Calculated properties

According to r2SCAN+rVV10, La$_{2}$ThTe$_{3}$ [I4/mmm, no. 139] has a formation enthalpy of -1.61 eV atom⁻¹.